DFT results

r²SCAN predicts that a (001)-oriented surface of orthorhombic BaCdO2 (Pnma, no. 62) (film thickness 11.9 Å) has an EA of 3.5 eV. r²SCAN gives tetragonal CaGa2PtRh (P4/nmm, no. 129) a formation energy of -0.9 eV atom⁻¹. HISS gives a (110)-oriented surface of orthorhombic MgTe3Zn2 (C2221, no. 20) (film thickness 5.9 Å) a theoretical Eg of 3.2 eV. HSE predicts that a neutral chromium self-interstitial (Cr_i) in cubic CrH6K2Na (Fm-3m, no. 225) (30 atoms per supercell) (remark: doubtful: the cell, or its vacuum, may be too small for this result) has a theoretical largest Eg near the Fermi energy of 0.360 eV, a theoretical energy gap between occupied and unoccupied states of 0.000 eV and a total spin magnetic moment of the cell of 15 μ_B.